Computed values

crystal  space group  functional  remark  result
cubic RbK2CrF6  No. 225  r²SCAN+U  -  maximum local magnetic moment 2.40 μB; magnetisation μ0M 0.19 T; energy gain of the FM state over the most stable alternative spin configuration 0.0 meV per magnetic atom
tetragonal SrRuSnF  No. 129  r2SCAN  the magnetic order is undecided  maximum local magnetic moment 1.04 μB; magnetisation μ0M 0.13 T; abs((N_↑ − N_↓)/(N_↑ + N_↓)) at EF 30 %; energy gain of the FM state over the most stable alternative spin configuration 0.0 meV per magnetic atom